crystal & symmetry & case & functional & remark & highest optical phonon frequency at Γ [cm^-1] \\
\hline
pseudocubic cadmium indium selenide & - & uniaxial [100] strain of -1.2% & DFT-PBEsol & without LO-TO splitting & 211 \\
cubic tin diselenide & Fd-3m & cell parameters taken from SnS$_2$ & DFT (LDA) & without LO-TO splitting & 242 \\